ZrO2 [P42/nmc], Ir on Zr's site by DD-RSH-CAM (remark: this charge state isn't settled) → displacement of the Ir atom from the lattice site (charge +6) 0.31 Å